Relaxed structures from a DFT study of these cases:
- the reaction Hf(OH)3* + F* + H2O(g) → Hf(OH)4* + HF(g) at a top Hf atom (originally bonded to 6 F) on HfF4(100)
- the reaction Hf(OH)4* → Hf vacancy + Hf(OH)4(g) at a top Hf atom (originally bonded to 6 F) on HfF4(100)
- the reaction Hf* + 4 F* → Hf vacancy + HfF4(g) at a top Hf atom (originally bonded to 6 F) on HfF4(100)
- the reaction Hf* + 4 F* + 4 H2O(g) → Hf vacancy + Hf(OH)4(g) + 4 HF(g) at a top Hf atom (originally bonded to 6 F) on HfF4(100)
- the etch reaction HfF4(s) + 4 H2O(g) → Hf(OH)4(g) + 4 HF(g) of bulk HfF4 (C2/c)
- a top Hf atom (originally bonded to 6 F) carrying 3 OH (the surface has 3 F fewer) on HfF4(100)
- a top Hf atom (originally bonded to 6 F) carrying 4 OH (the surface has 4 F fewer) on HfF4(100)

They can include metastable forms and reference structures, such as a clean host or a free molecule. Learned potentials proposed many of the starting structures, and made any amorphous part.

A slab (124 F, 4 H, 32 Hf and 4 O atoms), relaxed in r2SCAN+rVV10 with the first 54 atoms held:
164
Lattice="12.5099 0 0 -3.1301 12.1119 0 0 0 32.5" pbc="T T F"
F 6.862 3.337 6
F -0.847 4.198 6.009
F -0.958 9.393 6
F 3.844 10.254 6.009
F 12.185 1.041 6.611
F 3.534 3.062 6.595
F 4.365 7.097 6.611
F 8.224 9.118 6.595
F 9.27 5.714 6.898
F 1.45 11.769 6.898
F 7.005 0.626 7.086
F -0.815 6.682 7.086
F 9.272 3.13 7.294
F 1.452 9.186 7.294
Hf 7.364 2.529 7.61
Hf 10.753 4.718 7.566
Hf -0.456 8.585 7.61
Hf 2.933 10.774 7.566
F 1.586 2.205 8.095
F 6.276 8.261 8.095
F 4.196 5.037 8.199
F 8.885 11.093 8.199
F 5.468 2.561 8.308
F 10.158 8.617 8.308
F 11.482 2.902 8.389
F 3.661 8.958 8.389
Hf -0.117 1.059 8.47
Hf 3.429 3.119 8.461
Hf 4.573 7.115 8.47
Hf 8.118 9.175 8.461
F 7.421 4.031 8.985
F -0.319 5.206 9.028
F -0.399 10.087 8.985
F 4.371 11.262 9.028
F 1.973 4.347 9.243
F 6.662 10.404 9.243
F 10.512 0.708 9.254
F 3.602 1.217 9.28
F 8.157 1.512 9.276
F 6.129 6.044 9.302
F 2.691 6.764 9.254
F 8.292 7.274 9.28
F 0.337 7.568 9.277
F -1.691 12.1 9.302
F 9.638 5.04 9.384
F 1.818 11.096 9.384
F 0.243 1.979 10.409
F 4.248 3.604 10.396
Hf 7.881 5.522 10.368
Hf 1.084 5.927 10.354
F 4.932 8.034 10.41
F 8.938 9.661 10.396
Hf 0.06 11.578 10.368
Hf 5.774 11.983 10.354
F 7.143 0.333 11.384
F 0.615 4.201 11.449
F 6.288 4.598 11.417
F 2.779 5.397 11.413
F -0.666 6.356 11.413
F -1.535 10.656 11.408
F 7.469 11.458 11.42
F 4.662 0.4 11.493
F 2.287 0.922 11.52
F 9.423 1.509 11.522
F 8.671 3.91 11.452
F 9.348 6.439 11.52
F 6.979 6.983 11.515
F 1.627 7.56 11.529
F 0.837 9.973 11.472
F 5.291 10.266 11.459
Hf 0.914 2.269 12.341
Hf 4.38 4.427 12.314
F 4.691 6.446 12.334
Hf 5.607 8.331 12.324
Hf 9.084 10.484 12.312
F 0.002 0.391 12.358
F 2.783 3.081 12.373
F 7.471 9.146 12.36
F 5.168 2.569 12.749
F 11.417 2.58 12.698
F 3.611 8.619 12.726
F 9.854 8.627 12.732
Hf 5.965 0.702 13.091
F 7.551 2.078 13.127
Hf 9.426 2.88 13.123
F 10.348 4.757 13.088
Hf 10.657 6.772 13.121
F -0.267 8.126 13.067
Hf 1.611 8.92 13.132
F 2.518 10.807 13.052
F 4.528 11.832 13.837
F 0.872 3.616 13.928
F 5.674 4.776 13.924
F -2.094 10.815 13.921
F 4.011 0.5 13.973
F 9.781 0.993 14
F 1.615 1.219 14.045
F 8.079 4.238 13.965
F 3.156 4.914 13.976
F -0.208 5.799 13.955
F 8.734 6.601 14.031
F 6.292 7.274 14.017
F 5.593 9.649 13.955
F 7.886 10.953 13.978
F 1.917 7.057 14.082
F 0.28 10.202 14.068
F 6.081 1.345 15.038
F -1.708 7.545 15.039
F 2.412 9.294 15.02
Hf 6.132 11.352 15.044
F 10.116 3.21 15.064
Hf 1.423 5.241 15.109
Hf 7.14 5.697 15.085
Hf -0.646 11.74 15.111
F 2.277 3.576 16.016
H 4.069 8.206 15.972
F 8.311 0.833 16.079
F 6.727 3.871 16.093
F 6.996 9.776 16.087
F 4.506 10.592 16.1
F -0.207 4.415 16.157
F 8.838 5.208 16.246
F 5.398 6.042 16.174
F 0.505 6.81 16.198
F -1.058 9.996 16.249
F 1.166 11.276 16.195
F -2.459 12.056 16.152
F 10.568 0.063 16.429
F 7.495 7.278 16.367
F 2.801 1.106 16.469
F 2.763 5.911 16.522
Hf 6.837 1.999 16.943
F 4.821 2.381 16.911
O 3.827 8.297 16.904
Hf 10.418 4.114 16.997
Hf -0.928 8.062 16.988
Hf 2.695 10.124 16.996
F 11.461 2.299 17.15
F 9.571 8.457 17.134
F 0.999 8.959 17.249
F 8.747 2.884 17.308
F 10.856 6.127 17.319
F 6.266 0.079 17.485
Hf 12.006 0.463 17.817
Hf 2.938 2.723 17.867
Hf 4.221 6.491 17.916
Hf 7.578 8.723 17.882
F 8.75 10.589 18.12
O 4.228 4.421 18.331
F 1.205 1.33 18.363
F 1.603 3.925 18.519
O 6.085 7.183 18.543
F 6.227 9.902 18.549
F 6.598 2.591 18.739
H 5.057 4.028 18.653
F 10.503 4.064 18.867
F -0.891 8.189 18.859
F 2.83 9.936 18.867
F 11.072 0.731 19.423
F 3.656 1.803 19.353
O 3.243 7.087 19.405
H 6.11 7.312 19.503
F 8.34 8.205 19.535
H 2.788 7.765 19.906

A slab (124 F, 4 H, 32 Hf and 4 O atoms), relaxed in r2SCAN+rVV10 with the first 54 atoms held:
164
Lattice="12.5099 0 0 -3.1301 12.1119 0 0 0 32.5" pbc="T T F"
F 6.862 3.337 6
F -0.847 4.198 6.009
F -0.958 9.393 6
F 3.844 10.254 6.009
F 12.185 1.041 6.611
F 3.534 3.062 6.595
F 4.365 7.097 6.611
F 8.224 9.118 6.595
F 9.27 5.714 6.898
F 1.45 11.769 6.898
F 7.005 0.626 7.086
F -0.815 6.682 7.086
F 9.272 3.13 7.294
F 1.452 9.186 7.294
Hf 7.364 2.529 7.61
Hf 10.753 4.718 7.566
Hf -0.456 8.585 7.61
Hf 2.933 10.774 7.566
F 1.586 2.205 8.095
F 6.276 8.261 8.095
F 4.196 5.037 8.199
F 8.885 11.093 8.199
F 5.468 2.561 8.308
F 10.158 8.617 8.308
F 11.482 2.902 8.389
F 3.661 8.958 8.389
Hf -0.117 1.059 8.47
Hf 3.429 3.119 8.461
Hf 4.573 7.115 8.47
Hf 8.118 9.175 8.461
F 7.421 4.031 8.985
F -0.319 5.206 9.028
F -0.399 10.087 8.985
F 4.371 11.262 9.028
F 1.973 4.347 9.243
F 6.662 10.404 9.243
F 10.512 0.708 9.254
F 3.602 1.217 9.28
F 8.157 1.512 9.276
F 6.129 6.044 9.302
F 2.691 6.764 9.254
F 8.292 7.274 9.28
F 0.337 7.568 9.277
F -1.691 12.1 9.302
F 9.638 5.04 9.384
F 1.818 11.096 9.384
F 0.243 1.979 10.409
F 4.248 3.604 10.396
Hf 7.881 5.522 10.368
Hf 1.084 5.927 10.354
F 4.932 8.034 10.41
F 8.938 9.661 10.396
Hf 0.06 11.578 10.368
Hf 5.774 11.983 10.354
F 7.139 0.335 11.377
F 8.669 3.903 11.44
F 6.286 4.598 11.414
F 2.777 5.398 11.415
F -0.665 6.353 11.415
F -1.533 10.652 11.405
F 7.466 11.458 11.42
F 4.667 0.394 11.492
F 2.289 0.921 11.523
F 9.428 1.511 11.517
F 0.616 4.201 11.455
F 9.345 6.442 11.521
F 6.974 6.979 11.515
F 1.621 7.567 11.526
F 0.849 9.992 11.499
F 5.289 10.267 11.455
F 0.004 0.389 12.345
Hf 0.915 2.271 12.341
Hf 4.379 4.428 12.312
F 4.683 6.451 12.341
Hf 5.603 8.33 12.329
Hf 9.081 10.483 12.308
F 2.784 3.08 12.372
F 7.469 9.144 12.351
F 5.166 2.569 12.75
F 11.426 2.58 12.709
F 3.604 8.637 12.713
F 9.854 8.628 12.729
Hf 5.966 0.701 13.083
F 7.552 2.082 13.127
Hf 9.429 2.88 13.113
F 10.352 4.754 13.06
Hf 10.658 6.774 13.119
F -0.266 8.123 13.066
F 2.51 10.811 13.127
Hf 1.616 8.916 13.157
F 4.551 11.835 13.799
F 0.896 3.624 13.943
F 8.087 4.251 13.938
F 5.677 4.776 13.911
F 5.602 9.647 13.947
F -2.093 10.814 13.917
F 3.985 0.504 13.96
F 9.794 0.995 13.994
F 1.586 1.221 14.048
F 3.167 4.907 13.982
F -0.233 5.79 13.979
F 8.754 6.6 14.043
F 1.899 7.029 14.038
F 6.311 7.266 14.011
F 7.888 10.948 13.977
F 0.277 10.187 14.099
F 6.083 1.317 15.023
F -1.706 7.575 15.038
Hf 6.122 11.346 15.031
F 10.119 3.224 15.055
Hf 1.431 5.264 15.104
Hf 7.14 5.689 15.07
F 2.397 9.216 15.078
Hf -0.659 11.745 15.106
F 8.322 0.847 16.042
F 6.734 3.831 16.03
F 2.308 3.683 16.09
F 6.997 9.774 16.088
F 4.485 10.603 16.088
F -0.193 4.414 16.173
F 5.435 5.982 16.199
F 0.493 6.801 16.198
F 1.133 11.308 16.196
F -2.477 12.03 16.166
F 8.815 5.19 16.255
F -1.067 10.005 16.266
F 10.553 0.059 16.428
F 2.747 1.151 16.435
F 7.51 7.28 16.359
F 2.804 6.1 16.452
Hf 6.85 1.998 16.917
F 4.825 2.307 16.887
Hf 10.421 4.116 16.984
Hf -0.928 8.069 16.981
Hf 2.653 10.155 17.017
F 11.464 2.293 17.133
F 9.561 8.479 17.148
F 0.991 8.937 17.233
F 8.765 2.873 17.311
F 10.832 6.133 17.29
O 3.92 8.484 17.38
F 6.295 0.105 17.454
Hf 11.99 0.466 17.814
Hf 2.972 2.701 17.883
Hf 4.219 6.456 17.911
Hf 7.579 8.699 17.857
H 4.648 8.944 17.858
F 8.641 10.587 18.148
O 4.291 4.36 18.24
F 1.191 1.319 18.371
H 5.153 3.968 18.466
O 6.099 7.123 18.539
F 6.066 9.778 18.463
F 1.684 3.911 18.621
F 6.588 2.673 18.69
F 10.536 4.069 18.855
F -0.912 8.163 18.854
F 2.529 10.239 18.892
F 11.043 0.751 19.412
F 3.68 1.752 19.352
O 3.23 6.65 19.503
H 6.194 7.169 19.501
F 8.291 8.222 19.545
H 2.687 6.299 20.207

A slab (124 F, 4 H, 32 Hf and 4 O atoms), relaxed in r2SCAN+rVV10 with the first 54 atoms held:
164
Lattice="12.5099 0 0 -3.1301 12.1119 0 0 0 32.5" pbc="T T F"
F 6.862 3.337 6
F -0.847 4.198 6.009
F -0.958 9.393 6
F 3.844 10.254 6.009
F 12.185 1.041 6.611
F 3.534 3.062 6.595
F 4.365 7.097 6.611
F 8.224 9.118 6.595
F 9.27 5.714 6.898
F 1.45 11.769 6.898
F 7.005 0.626 7.086
F -0.815 6.682 7.086
F 9.272 3.13 7.294
F 1.452 9.186 7.294
Hf 7.364 2.529 7.61
Hf 10.753 4.718 7.566
Hf -0.456 8.585 7.61
Hf 2.933 10.774 7.566
F 1.586 2.205 8.095
F 6.276 8.261 8.095
F 4.196 5.037 8.199
F 8.885 11.093 8.199
F 5.468 2.561 8.308
F 10.158 8.617 8.308
F 11.482 2.902 8.389
F 3.661 8.958 8.389
Hf -0.117 1.059 8.47
Hf 3.429 3.119 8.461
Hf 4.573 7.115 8.47
Hf 8.118 9.175 8.461
F 7.421 4.031 8.985
F -0.319 5.206 9.028
F -0.399 10.087 8.985
F 4.371 11.262 9.028
F 1.973 4.347 9.243
F 6.662 10.404 9.243
F 10.512 0.708 9.254
F 3.602 1.217 9.28
F 8.157 1.512 9.276
F 6.129 6.044 9.302
F 2.691 6.764 9.254
F 8.292 7.274 9.28
F 0.337 7.568 9.277
F -1.691 12.1 9.302
F 9.638 5.04 9.384
F 1.818 11.096 9.384
F 0.243 1.979 10.409
F 4.248 3.604 10.396
Hf 7.881 5.522 10.368
Hf 1.084 5.927 10.354
F 4.932 8.034 10.41
F 8.938 9.661 10.396
Hf 0.06 11.578 10.368
Hf 5.774 11.983 10.354
F 7.139 0.336 11.377
F 8.671 3.903 11.439
F 6.286 4.597 11.414
F 2.776 5.397 11.415
F -0.666 6.356 11.414
F -1.533 10.652 11.405
F 7.466 11.457 11.421
F 4.667 0.393 11.493
F 2.289 0.921 11.523
F 9.427 1.511 11.518
F 0.614 4.202 11.456
F 9.345 6.441 11.521
F 6.974 6.978 11.516
F 1.62 7.566 11.527
F 0.849 9.991 11.498
F 5.288 10.267 11.455
F 0.003 0.388 12.344
Hf 0.915 2.271 12.341
Hf 4.379 4.428 12.311
F 4.683 6.45 12.339
Hf 5.603 8.33 12.329
Hf 9.081 10.483 12.309
F 2.783 3.08 12.37
F 7.47 9.143 12.351
F 11.427 2.581 12.711
F 3.604 8.636 12.714
F 9.856 8.628 12.728
F 5.165 2.569 12.751
Hf 5.966 0.702 13.084
F 7.551 2.084 13.129
Hf 9.429 2.88 13.113
F 10.354 4.754 13.065
Hf 10.658 6.774 13.118
F -0.265 8.125 13.071
F 2.512 10.81 13.125
Hf 1.616 8.917 13.157
F 4.553 11.837 13.797
F 0.899 3.622 13.945
F 8.089 4.256 13.93
F 5.678 4.778 13.909
F 5.602 9.649 13.947
F -2.094 10.813 13.917
F 3.987 0.506 13.962
F 9.794 0.995 13.992
F 1.586 1.219 14.047
F 3.167 4.905 13.982
F -0.226 5.79 13.971
F 8.752 6.604 14.04
F 1.903 7.031 14.04
F 6.306 7.267 14.012
F 7.888 10.947 13.978
F 0.279 10.192 14.095
F 6.085 1.31 15.026
F -1.707 7.564 15.04
Hf 6.121 11.348 15.031
F 10.111 3.221 15.058
Hf 1.431 5.265 15.102
Hf 7.141 5.69 15.067
F 2.395 9.219 15.08
Hf -0.658 11.744 15.106
F 8.325 0.848 16.045
F 6.742 3.823 16.016
F 2.301 3.689 16.098
F 6.993 9.776 16.091
F 4.482 10.606 16.086
F -0.2 4.415 16.167
F 5.439 5.975 16.2
F 0.492 6.798 16.2
F 1.13 11.308 16.201
F -2.473 12.024 16.169
F 8.815 5.192 16.255
F -1.065 9.998 16.259
F 10.559 0.061 16.422
F 2.745 1.156 16.431
F 2.808 6.106 16.448
F 7.509 7.282 16.354
Hf 6.849 1.999 16.917
F 4.825 2.312 16.878
Hf 10.419 4.116 16.986
Hf -0.929 8.066 16.982
Hf 2.653 10.154 17.019
F 11.466 2.294 17.137
F 9.561 8.478 17.147
F 0.992 8.935 17.234
F 8.763 2.873 17.316
F 10.832 6.133 17.298
O 3.923 8.487 17.38
F 6.294 0.107 17.459
Hf 11.991 0.465 17.815
Hf 2.975 2.699 17.884
Hf 4.22 6.457 17.909
Hf 7.577 8.698 17.856
H 4.651 8.947 17.859
F 8.638 10.585 18.147
O 4.289 4.361 18.24
F 1.194 1.31 18.372
H 5.154 3.97 18.458
O 6.1 7.122 18.537
F 6.063 9.775 18.464
F 1.683 3.899 18.634
F 6.576 2.695 18.683
F 10.535 4.067 18.857
F -0.915 8.17 18.855
F 2.529 10.237 18.894
F 3.693 1.742 19.341
F 11.043 0.743 19.413
O 3.223 6.649 19.498
H 6.203 7.163 19.498
F 8.29 8.22 19.543
H 2.67 6.295 20.194

A slab (124 F, 4 H, 32 Hf and 4 O atoms), relaxed in r2SCAN+rVV10 with the first 54 atoms held:
164
Lattice="12.5099 0 0 -3.1301 12.1119 0 0 0 32.5" pbc="T T F"
F 6.862 3.337 6
F -0.847 4.198 6.009
F -0.958 9.393 6
F 3.844 10.254 6.009
F 12.185 1.041 6.611
F 3.534 3.062 6.595
F 4.365 7.097 6.611
F 8.224 9.118 6.595
F 9.27 5.714 6.898
F 1.45 11.769 6.898
F 7.005 0.626 7.086
F -0.815 6.682 7.086
F 9.272 3.13 7.294
F 1.452 9.186 7.294
Hf 7.364 2.529 7.61
Hf 10.753 4.718 7.566
Hf -0.456 8.585 7.61
Hf 2.933 10.774 7.566
F 1.586 2.205 8.095
F 6.276 8.261 8.095
F 4.196 5.037 8.199
F 8.885 11.093 8.199
F 5.468 2.561 8.308
F 10.158 8.617 8.308
F 11.482 2.902 8.389
F 3.661 8.958 8.389
Hf -0.117 1.059 8.47
Hf 3.429 3.119 8.461
Hf 4.573 7.115 8.47
Hf 8.118 9.175 8.461
F 7.421 4.031 8.985
F -0.319 5.206 9.028
F -0.399 10.087 8.985
F 4.371 11.262 9.028
F 1.973 4.347 9.243
F 6.662 10.404 9.243
F 10.512 0.708 9.254
F 3.602 1.217 9.28
F 8.157 1.512 9.276
F 6.129 6.044 9.302
F 2.691 6.764 9.254
F 8.292 7.274 9.28
F 0.337 7.568 9.277
F -1.691 12.1 9.302
F 9.638 5.04 9.384
F 1.818 11.096 9.384
F 0.243 1.979 10.409
F 4.248 3.604 10.396
Hf 7.881 5.522 10.368
Hf 1.084 5.927 10.354
F 4.932 8.034 10.41
F 8.938 9.661 10.396
Hf 0.06 11.578 10.368
Hf 5.774 11.983 10.354
F 7.126 0.283 11.37
F 0.603 4.198 11.44
F 6.287 4.593 11.406
F 2.772 5.396 11.412
F -0.643 6.378 11.45
F 0.843 9.954 11.436
F -1.53 10.652 11.432
F 7.478 11.461 11.414
F 4.634 0.389 11.527
F 2.282 0.926 11.526
F 9.46 1.515 11.493
F 8.671 3.933 11.479
F 9.374 6.449 11.502
F 6.978 6.977 11.487
F 1.603 7.562 11.545
F 5.302 10.267 11.473
Hf 0.918 2.282 12.345
Hf 4.387 4.428 12.305
F 4.685 6.443 12.325
Hf 5.6 8.316 12.325
F 7.465 9.133 12.323
Hf 9.076 10.477 12.318
F 0.01 0.388 12.367
F 2.787 3.088 12.375
F 5.154 2.57 12.736
F 11.434 2.554 12.715
F 3.589 8.636 12.737
F 9.844 8.621 12.783
F 7.548 2.074 12.95
Hf 5.968 0.72 13.086
Hf 9.443 2.854 13.113
F 10.37 4.734 13.072
Hf 10.659 6.752 13.141
Hf 1.579 8.955 13.121
F 2.508 10.819 13.066
F -0.282 8.152 13.176
F 0.913 3.664 13.918
F 5.731 4.736 13.901
F 8.727 6.476 13.946
F 6.362 7.231 13.933
F 0.217 10.383 13.931
F 4.497 11.815 13.867
F 9.671 0.993 14.015
F 3.211 4.951 13.967
F -0.204 5.813 14.01
F 5.592 9.592 13.974
F -2.184 10.848 13.982
F 7.811 10.9 13.953
F 4.099 0.592 14.135
F 1.609 1.227 14.076
F 8.109 4.078 14.096
F 1.944 7.073 14.066
F 6.301 1.492 14.975
F 10.276 3.187 15.037
Hf 1.498 5.306 15.122
Hf 7.168 5.657 15.073
F -1.79 7.45 15.101
F 2.167 9.33 15.061
Hf 6.09 11.282 15.051
Hf -0.714 11.771 15.163
F 2.384 3.617 15.937
F 5.395 6.206 16.013
F 4.374 10.456 16.048
F 7.636 7.354 16.142
F -1.042 9.869 16.118
F 10.699 0.048 16.158
F 6.723 3.957 16.221
F -0.083 4.44 16.21
F 8.926 5.194 16.221
F 0.561 6.906 16.208
F 8.35 0.63 16.266
F 6.837 9.792 16.274
F 1.005 11.316 16.292
F -2.444 11.914 16.347
F 2.652 1.192 16.569
F 2.826 5.912 16.595
F 4.905 2.337 16.766
Hf 6.92 1.994 16.917
F 3.418 8.253 16.928
Hf 10.515 4.068 16.955
Hf -0.943 8.034 17.026
Hf 2.576 10.158 16.967
F 11.594 2.252 17.201
F 8.815 2.836 17.169
F 10.921 6.081 17.343
F 9.555 8.466 17.259
F 6.173 0.105 17.381
F 0.927 9.052 17.467
Hf 3.146 2.884 17.757
Hf 11.779 0.322 17.887
Hf 4.451 6.693 17.862
Hf 7.506 8.445 17.868
O 4.401 4.516 18.171
O 6.575 6.432 18.275
O 5.515 8.603 18.311
F 8.214 10.452 18.273
F 1.575 3.679 18.49
H 5.266 4.179 18.452
H 4.925 9.341 18.525
F 6.629 2.565 18.71
F 10.452 4.006 18.829
F 3.213 10.056 18.767
F 0.803 0.659 18.945
F -0.936 8.104 18.904
F 10.284 0.691 18.99
F 3.631 1.752 19.186
H 6.83 6.214 19.18
O 3.491 6.85 19.469
F 8.189 8.097 19.596
H 2.896 6.706 20.202

A molecule (4 H, 1 Hf and 4 O atoms), relaxed in r2SCAN+rVV10:
9
pbc="F F F"
Hf -0.002 0 -0.012
O -0.94 -1.526 -0.725
H -1.375 -2.353 -0.536
O -0.497 1.568 -1.015
H -1.162 2.042 -1.506
O -0.476 0.219 1.843
H -0.153 0.375 2.726
O 1.902 -0.269 -0.152
H 2.703 -0.056 -0.623
